First-principles data

Within r2SCAN+D3(BJ), a neutral I-on-Cl antisite (site 2 of 3) in VCl2I (Amm2) (32-atom cell) is found to have a mean density of states in a window of roughly ±0.4 eV centred on E_F of 0.382 states/eV per atom, a spin polarisation in the vicinity of the Fermi level of 96.74 %, a total magnetization of the cell of 16 μB and a maximum local spin moment of 1.886 μB.

Within LDA, a neutral Ru vacancy (next to 2 Co and 10 Ru) in Ru5Co (R32) (24-atom cell) (remark: doubtful) is found to have a total magnetization of the cell of 0.001 μB.

the tetragonal Y₃Au₂Ga (110) surface (P4/mmm) (7.5 Å slab) was studied in HSE06, where its mean density of states in a window of roughly ±0.2 eV centred on E_F equals 0.737 states/eV per atom.

Within r2SCAN, the orthorhombic In₃Ga₂As₃Sb₂ (010) surface (Imm2) (6.5 Å slab) (remark: doubtful) is found to have a work function of 4.55 eV.

The (001) surface of Mo2VO6 (P42/mnm) (8.3 Å film) was studied in r2SCAN (remark: doubtful: the cell's symmetry or starting geometry may have kept it from a lower structure), where its film thickness t from the outermost nuclear positions equals 7.238 Å and its shortest interatomic distance d_min equals 1.855 Å.

the rhombohedral Li₄SrAs₂ (112̄0) surface (R3̄m) (8.7 Å slab) was studied in mBEEF (remark: doubtful: it includes the strain energy of another functional's geometry), where its specific surface energy equals 0.77 J/m^2.

A neutral Se monovacancy (site 6 of 9) in trigonal Pt₅Se₉Te (P3m1) (vs. pure elements, 60 atoms/cell) was studied in PET-MAD-S 1.6 (machine-learned potential) (remark: doubtful: it includes the strain energy of another functional's geometry), where its formation energy E_f equals 2.18 eV.

tetragonal La₂Au₃Ga₅ (P4̄m2) was studied in WC, where its mean density of states in a window of roughly ±0.4 eV centred on E_F equals 0.462 states/eV per atom.

A thin (100)-oriented layer of Pt₂Al (≈11 Å thick, Pt → Pd substitution at the outermost Pt sites) was studied in HSE06, where its mean density of states in a window of roughly ±0.2 eV centred on E_F equals 0.245 states/eV per atom.

Within r2SCAN, a neutral Mo vacancy in HfTiMoCu (P4mm) (32-atom cell) is found to have a mean density of states in a window of roughly ±0.4 eV centred on E_F of 0.918 states/eV per atom.

Within PBEsol, Cs2NbSeCl5 (I4mm) is found to have a ΔE_f of -1.62 eV atom⁻¹.

the tetragonal Mg₅Pd₄Ni (101) surface (P4/mmm) (11.8 Å slab) was studied in LDA (remark: doubtful), where its mean density of states in a window of roughly ±0.2 eV centred on E_F equals 0.424 states/eV per atom.

tetragonal Cs₂Na₂SeTe (P4mm) was studied in PBEsol, where its B_0 equals 18 GPa.

triclinic Ti₇WO₁₆ (P1) was studied in r2SCAN, where its crystal density equals 5.464 g/cm^3, its average distance from each atom to its closest neighbor equals 1.943 Å, its lattice parameter a equals 6.333 Å, its unit cell dimension b equals 6.884 Å, its cell parameter along the c axis equals 6.886 Å and its Ti–neighbour distance averaged over the 7 closest atoms equals 2.034 Å.

A neutral Zn vacancy in MgZn2O3 (P-3m1) (24-atom cell, from the pure elements) was studied in MS2 (remark: doubtful: it includes the strain energy of another functional's geometry), where its formation energy E_f equals 4.69 eV.

Within r2SCAN+SOC, Cd substituting for Pb (8-fold site) in Th5Pb4 (P63/mcm) (1 in 16) (remark: doubtful: it includes the strain energy of another functional's geometry) is found to have a substitution energy E_sub of 0.85 eV.